{"formula": "Ta2Be17", "sg": "R-3m", "case": "r2SCAN structure", "xc": "PBEsol + Boltzmann transport with a constant relaxation time", "remark": "the same calculation in r2SCAN missed its lab check on Hall coefficients for a constant mean free path", "ordinary Hall coefficient R0 at 295 K in a weak field parallel to a (negative for electron-like carriers) [×10⁻¹⁰ m³/C]": 5.06, "weak-field ordinary Hall constant at 295 K for a c-axis field (positive if hole-like) [×10⁻¹⁰ m³/C]": 0.966, "ordinary Hall coefficient R0 in the weak-field limit at 295 K, averaged over directions (negative for electron-like carriers) [×10⁻¹⁰ m³/C]": 3.70}